First-principles data

[rev-vdW-DF2] C₂H₂ on H-covered Ru(0001) (θ_H = 1 ML, fcc hollows), molecular adsorption, coverage 0.99 nm⁻² (remark: at best metastable, as a reacted form is lower in r2SCAN+rVV10; a bond of the surface opens): shortest C-Ru bond length between adsorbate and surface = 2.05 Å